{"compound": "GeSi5N8", "space_group": "Pm", "system": "sulfur incorporated on the nitrogen sublattice (site 3 of 8), 1 of 16 replaced", "method": "DFT (PBE)", "substitution energy [eV]": 4.6}
{"compound": "3R-WS2", "method": "DFT (PBE)", "remark": "doubtful: it includes the strain energy of another functional's geometry", "formation energy [eV/atom]": -0.9, "measured": "WS2 (P63/mmc): formation enthalpy = -259.41 kJ/mol (298 K)"}
{"compound": "Y2Ge2O7", "space_group": "C2/m", "method": "HSE06@PBE", "calculated band gap [eV]": 5.9}
{"compound": "SnSi3O8", "space_group": "Immm", "method": "DFT (PBE)", "volume [Å³/atom]": 9}
{"compound": "VPt3", "space_group": "Pm-3m", "system": "(111) surface plane, 6.7 Å thick film", "method": "MEAM (force field)", "surface energy [J/m2]": 2.1}
{"compound": "zincblende SnGe", "method": "DFT (PBEsol)", "remark": "doubtful", "density of states within about 0.2 eV of the Fermi level [states/eV per atom]": 0.048}
{"compound": "KNi2Se2", "space_group": "I4/mmm", "system": "(100) surface plane, 7.8 Å thick film", "method": "BLYP", "work function [eV]": 3.6}
{"compound": "Ta2W2Mo", "space_group": "I4mm", "method": "DFT (PBE)", "bulk modulus [GPa]": 255}
{"compound": "MgLa2TiO6", "space_group": "R-3", "system": "(11-20) surface plane, 5.6 Å thick film", "method": "PET-OMat-S (machine-learned potential)", "surface energy [J/m2]": 0.8}
{"compound": "In4AlP5", "space_group": "R3m", "method": "r2SCAN meta-GGA", "mean electron effective mass [m_e]": 0.10}
{"compound": "Ba2HfSi2O8", "space_group": "P4bm", "method": "DFT-LDA", "volume [Å³/atom]": 15}
{"compound": "Al2GeSiO7", "space_group": "Cm", "system": "(010) surface plane, 3.9 Å thick film", "method": "r2SCAN meta-GGA", "remark": "doubtful: the cell's symmetry or starting geometry may have kept it from a lower structure", "ionization energy [eV]": 6.0}
{"compound": "Hf2CuAl3", "space_group": "R-3m", "system": "zinc incorporated on the aluminum sublattice, 1 of 12 replaced", "method": "DFT (PBE)", "substitution energy [eV]": 0.5}
{"compound": "SnSi5C3Ge3", "space_group": "P1", "system": "phosphorus incorporated on the germanium sublattice (site 1 of 3), 1 of 6 replaced", "method": "r2SCAN meta-GGA", "density of states within about 0.4 eV of the Fermi level [states/eV per atom]": 0.135}
{"compound": "GaAlN2", "space_group": "P3m1", "system": "neutral Ga vacancy, 36-atom cell", "method": "DFT (PBE)", "mean outward shift of the defect site's first shell of neighbours [Å]": 0.165, "largest shift of a host atom [Å]": 0.185}
{"compound": "HfSiO4", "space_group": "Cmmm", "system": "(010) surface plane, 6.6 Å thick film", "method": "DFT (PBEsol)", "electron affinity [eV]": 5.3}